Computed values

compound  space group  theory  plasma frequency [eV]  rms Fermi velocity [×10⁵ m/s]  resistivity times mean free path [×10⁻¹⁶ Ω m²]  lowest plasma frequency [eV]  highest plasma frequency [eV]  resistivity times mean free path along best axis [×10⁻¹⁶ Ω m²]
BaPd2Zn9  I4_1/amd, #141  r²SCAN  3.51  3.81  17.1  3.44  3.67  15.4